DFT results

Q: What does PBEsol give for P substituting for S (site 2 of 2) in Y4AlS3 in Cmmm (1 in 12)?
A: The substitution energy is 0.9 eV.

Q: What does HSE06 give for a Zn-on-As substitution (Zn_As) (8-fold site) in As2Nb in C2/m (1 in 24)?
A: The substitution energy is 2.4 eV.

Task: estimate the r2SCAN result for an As-on-N substitution (As_N) in CNNb2 in Cmc2_1 (1 in 8).
Answer: substitution energy 3.9 eV

Q: What does LDA give for a Pb-on-Bi substitution (Pb_Bi) in BiYZr in I4/mmm (1 in 10) (remark: doubtful: it includes the strain energy of another functional's geometry)?
A: The substitution energy is 0.5 eV.